DFT results

compound, symmetry, system, method, remark, γ_surf [J m⁻²]
ZrHgS2, R-3m, "(11-20) surface, 5.4 Å film", DFT-PBEsol, -, 0.80
PdNi3(10-10), No. 166, 5.2-Å-thick slab, EAM (force field), -, 1.79
YGeS, P4/nmm, "(101) surface, 17.2 Å film", vdW-DF-cx, doubtful: it includes the strain energy of another functional's geometry, 1.10
CoPd2Ni, R3m, "(11-20) surface, 6.6 Å film", DFT-PBEsol, -, 2.08
Mg3V2O8(0001), No. 166, 13.7-Å-thick slab, MS2, doubtful: it includes the strain energy of another functional's geometry, 1.74
BaAu2Sn(11-20), No. 166, 11.9-Å-thick slab, DFT-r2SCAN, -, 0.60
Sc2Pd2Ga(100), No. 71, 4.3-Å-thick slab, SevenNet-0 (machine-learned potential), -, 1.27
NbCo5(100), No. 65, 3.6-Å-thick slab, MACE-MPA-0 (machine-learned potential), -, 2.41
FeCo2Al3(110), No. 123, 4.0-Å-thick slab, DFT-r2SCAN, doubtful, 2.04
Pd2Ni3GeSi3(010), No. 38, 16.1-Å-thick slab, DFT-PBEsol, -, 1.79
CaRhNiSi2(100), No. 119, 7.9-Å-thick slab, DFT-PBEsol, -, 1.65
rock-salt NaH(001), -, 7.2-Å-thick slab, PET-OMAD-S (machine-learned potential), -, 0.22
K2SnBr4(110), No. 12, 8.1-Å-thick slab, DFT (LDA), doubtful: it includes the strain energy of another functional's geometry, 0.19
Be2Zn3Se5(11-20), No. 160, 3.8-Å-thick slab, MACE-MPA-0 (machine-learned potential), -, 0.23
MgPd2Sb(110), No. 225, 6.8-Å-thick slab, HSE03+SOC, doubtful: it includes the strain energy of another functional's geometry, 0.84
Ag3AsS4(100), No. 121, 14.1-Å-thick slab, DFT (LDA), doubtful: it includes the strain energy of another functional's geometry, 0.52
NbNi2Si2(100), No. 139, 5.4-Å-thick slab, DFT-PBEsol, -, 2.59
Hf3NbAl2C2(11-20), No. 156, 8.0-Å-thick slab, DFT-HSE06, doubtful: it includes the strain energy of another functional's geometry, 2.53
ScZrCoSi2, C2/m, "(010) surface, 7.7 Å film", HSEsol, doubtful: it includes the strain energy of another functional's geometry, 2.63
In4GaTe5(001), No. 71, 10.8-Å-thick slab, HISS, doubtful: it includes the strain energy of another functional's geometry, 0.32
YRuRhSn(110), No. 216, 9.2-Å-thick slab, DFT-HSE06, doubtful: it includes the strain energy of another functional's geometry, 1.58
BiAs3Se6, P21/m, "(100) surface, 21.9 Å film", DFT-r2SCAN, doubtful: it includes the strain energy of another functional's geometry, 0.20
Au2SnSb(10-10), No. 166, 11.7-Å-thick slab, DFT-HSE06, doubtful: it includes the strain energy of another functional's geometry, 0.53
Zr4NbPd3(110), No. 123, 7.2-Å-thick slab, HSEsol, doubtful: it includes the strain energy of another functional's geometry, 1.87
Ta3WRu2(101), No. 123, 9.0-Å-thick slab, r²SCAN+SOC, doubtful: it includes the strain energy of another functional's geometry, 3.29
Y2Au(001), No. 62, 13.3-Å-thick slab, HISS, doubtful: it includes the strain energy of another functional's geometry, 1.21
Pd3Se4(001), No. 12, 11.1-Å-thick slab, DFT-r2SCAN, -, 0.95
Cs2ThI6, Fm-3m, "(111) surface, 6.9 Å film", DFT-HSE06, -, 0.03
YMnFeGe2(100), No. 119, 3.9-Å-thick slab, DFT-r2SCAN, -, 1.51
MgS2(11-20), No. 166, 5.9-Å-thick slab, DFT (LDA), doubtful: it includes the strain energy of another functional's geometry, 0.82
HfZrAuAg(110), No. 99, 9.8-Å-thick slab, HSEsol, doubtful: it includes the strain energy of another functional's geometry, 1.79
Y4PdZn2Al, R-3m, "(10-10) surface, 7.2 Å film", r²SCAN+SOC, doubtful: it includes the strain energy of another functional's geometry, 1.28